Calculated properties

pristine Cu(110), surface Cu atom (bonded to 7 Cu, and to O of the adsorbate; level with the adsorbate-free surface's top heavy atom; one of 3 alike) beside the adsorbed product of the step MoO2Cl2 → MoO2Cl* + Cl*, at a coverage of 0.93/nm² / r²SCAN ΔSCF on r²SCAN+rVV10 geometries (remark: its lab check passed, but had no case like this; not fully relaxed in its magnetic state; the product may have lower forms) / Cu 2p3/2 binding energy (referenced to the Fermi level, calibrated to one measured line): 932.49 eV / Cu 2p3/2 core-level shift with respect to the substrate line: -0.31 eV / initial-state contribution to the substrate-referenced copper 2p3/2 binding-energy shift: -0.43 eV / screening component of the substrate-referenced copper 2p3/2 binding-energy shift: 0.12 eV